Ag1 Ga1 Sr2(110) surface [P4/mmm], 13.5 Å slab; AM05; electron work function 1.9 eV
N4 Nb1 Ta1 Ti2(100) surface [I4/mmm], 6.5 Å slab; DFT (PBEsol); electron work function 3.0 eV
Hf1 N4 Ti1 Zr2(110) surface [P4mm], 4.5 Å slab; r2SCAN meta-GGA; electron work function 2.6 eV
Ga2 Mg3 Pd3(001) surface [Cmcm], 13.1 Å slab; r2SCAN meta-GGA; electron work function 4.3 eV
Rh3 Sb1 Zn2(112̄0) surface [P3̄m1], 8.7 Å slab; r²SCAN+SOC; electron work function 4.8 eV
Au7 In6 Sb2(101̄0) surface [P3̄m1], 7.9 Å slab; DFT (PBEsol); electron work function 4.5 eV
Al1 Co1 Ge1(100) surface [P4/nmm], 11.7 Å slab; optB86b-vdW (remark: doubtful: the differences between the cells may be largely numerical noise or rounding); electron work function 4.9 eV
As1 Nb2 Ti1(100) surface [I4̄], 10.2 Å slab; DFT (PBEsol); electron work function 3.9 eV
CdO [Fm-3m], (001) surface, 7.1 Å film; DFT (PBEsol) (remark: doubtful); electron work function 5.0 eV
Al1 Cu3 Ni4(100) surface [I4/mmm], 7.2 Å slab; DFT (PBEsol); electron work function 4.9 eV
BaSr2Ga2Si2 [Immm], (010) surface, 12.1 Å film; DFT (PBEsol); electron work function 3.4 eV
Ge2 Ni1 Pd1 Pt2(112̄0) surface [P3m1], 8.0 Å slab; DFT (PBEsol); electron work function 5.0 eV
Au4 Ta1(110) surface [I4/mmm], 4.1 Å slab; DFT (PBEsol); electron work function 5.0 eV
Co1 Ge3 Pr1(100) surface [I4mm], 4.2 Å slab; PBEsol+SOC (remark: doubtful); electron work function 4.4 eV
V3PdCu [I4mm], (110) surface, 6.4 Å film; r²SCAN+SOC; electron work function 4.7 eV
Nb1 Pd1(100) surface [C2/m], 18.1 Å slab; MS1; electron work function 4.2 eV
Au1 Nb5 Pd4(110) surface [P4/mmm], 5.9 Å slab; r²SCAN+SOC; electron work function 4.3 eV
Hf2ZrTaSi2 [Fmm2], (110) surface, 6.7 Å film; HSE06 hybrid DFT; electron work function 3.4 eV
Al2 Ca1 Zn4(101) surface [I4/mmm], 12.3 Å slab; vdW-DF3-opt2; electron work function 4.6 eV
Au4 Cu5 Pt1(101) surface [P4/mmm], 11.0 Å slab; DFT-LDA; electron work function 5.0 eV
Sc2SbS [Pnma], (001) surface, 13.1 Å film; r2SCAN meta-GGA; electron work function 2.4 eV
Ag6 Sn1 Sr2, (101̄0) thin film, slab thickness of about 10 Å, surface indexed in the ordered cell; DFT (PBEsol); electron work function 2.9 eV
Al1 Nb2 Ru3(110) surface [P4/mmm], 4.4 Å slab; r²SCAN+D3(BJ)+SOC; electron work function 4.6 eV
Al1 Mg5 Pt6(001) surface [Immm], 6.2 Å slab; DFT (PBEsol); electron work function 4.2 eV